Formula; Space group; measured; Theory; Shear modulus μ [GPa]; Young's modulus (Y) [GPa]; Negative ratio of transverse to axial strain; D_calc [g/cm3]; Bulk modulus [GPa]; AU
C6H14O6; P21; -; r²SCAN+rVV10; 9.7; 25.6; 0.32; 1.59; 22.6; 1.9
GaY6S5; C2/m; -; r²SCAN; 56.0; 138; 0.23; 4.80; 87.0; 0.86
NbNaO2F2; P21/c; -; r²SCAN; 19.2; 51.0; 0.32; 3.88; 45.3; 4.2
CdMgSe2; Cm; -; r²SCAN+rVV10; 15.2; 41.6; 0.37; 4.50; 52.0; 0.16
Fe3TiSb2P6O24; P1; -; r²SCAN+U; 24.8; 65.5; 0.32; 3.59; 60.5; 2.4
ZrPbTl2S4; C2/c; -; r²SCAN+rVV10; 25.5; 65.2; 0.28; 6.83; 48.4; 1.1
Mo2Sc; Fd-3m; -; r²SCAN; 53.1; 144; 0.36; 7.24; 168; 0.11
La4Sr; I4/mmm; -; r²SCAN; 13.1; 32.4; 0.24; 5.10; 20.4; 1.1
C10H7Br3N2O; P-1; -; r²SCAN+rVV10; 6.0; 15.6; 0.30; 2.40; 12.9; 2.0
Ni2Si; P4/nmm; "Ni2Si (Pnma): Young's modulus = 160.88 GPa, density = 7.2 g/cm³ (290 K); Ni2Si (orthorhombic Pbnm, Pnma): bulk modulus = 147 GPa (x-ray diffraction)"; r²SCAN; 60.6; 165; 0.36; 7.17; 202; 1.7
IrBa3N3; P63/m; -; r²SCAN; 30.3; 77.1; 0.27; 6.72; 56.8; 0.09
LuNiAl; P-62m; -; r²SCAN; 37.6; 101; 0.35; 8.49; 109; 3.1
B11 AuTi; P4/nmm; -; r²SCAN; 68.5; 179; 0.31; 12.1; 156; 1.2
FeNaCs2F6; Fm-3m; -; r²SCAN+U; 21.5; 55.2; 0.28; 4.59; 42.5; 0.36
C18H18N8Pd; P-1; -; r²SCAN+rVV10; 5.7; 15.2; 0.32; 1.84; 13.1; 11
AlHf4Si; I422; -; r²SCAN; 87.4; 215; 0.23; 11; 132; 0.23